First-principles data

a 2-atom W cluster on bare θ-TaN(0001), ending in Ta (lowest form found, unreacted with the surface) was studied in r2SCAN+rVV10 (remark: this method missed its lab check; the program warned about an electronic state; the slab's magnetism may be an artefact), where its binding energy per atom relative to isolated adatoms (positive = bound) equals 0.42 eV, its E_(N−1) + E_1 − E_N (adsorbed clusters and isolated adatom) equals 0.85 eV, its E_f/atom, referenced to the bulk metal equals 1.45 eV and its E_b/n relative to isolated gas-phase atoms (positive = bound) equals 6.91 eV.

Within rev-vdW-DF2, Rh6 adsorbed on CH3-terminated α-cristobalite SiO2(101) (4.9 Si-CH3/nm²) (putative global minimum, unreacted with the surface) (remark: the same calculation in r2SCAN+rVV10 missed its lab check; an atom lies within the surface; rests on an intact structure that is metastable against reacting with the surface) is found to have a binding energy per atom relative to isolated adatoms (positive = bound) of 1.74 eV and an E_(N−1) + E_1 − E_N (adsorbed clusters and isolated adatom) of 2.38 eV.

a 3-atom Co cluster on Si(100)-(2×1), with one NH2 and one H on each dimer, and every NH2 on the same side of the row (lowest form found, including any reaction with the surface) was studied in r2SCAN+rVV10 (remark: this method missed its lab check; an atom lies within the surface; may include a change of the surface itself; it reacts with the surface, and a lower structure may well be missing), where its binding energy per atom relative to isolated adatoms (positive = bound) equals 0.07 eV.

Within r2SCAN+rVV10, Mn_6 cluster on the clean TiN(100) surface (putative global minimum, unreacted with the surface) (remark: this method missed its lab check) is found to have a binding energy per atom relative to isolated adatoms (positive = bound) of 0.96 eV, an E_(N−1) + E_1 − E_N (adsorbed clusters and isolated adatom) of 1.06 eV, an E_b/n relative to isolated gas-phase atoms (positive = bound) of 2.57 eV, a reaction energy for dissociation into adsorbed fragments of 4 and 2 atoms of 1.47 eV and a reaction energy for dissociation into adsorbed fragments of 3 and 3 atoms of 2.16 eV.